DD-r2SCAN gives a complex of substitutional Al on the Si site and a C-on-Si antisite defect in 4H-SiC (P6_3mc) (lowest formation energy configuration for each q) (remark: not checked against measurements) a relaxation volume in charge state 0 of -6.0 Å3, a biaxial strain coefficient of the formation energy, (001) plane, tensile strain positive, charge state q = 0 of 170 meV/%, a lowest slope of formation energy vs. tensile strain among defect orientations, uniaxial stress along [100], charge 0 of 50 meV/% and a strain sensitivity of the defect formation energy under [100] uniaxial tensile stress, signed maximum over orientations (q = 0) of 99 meV/%.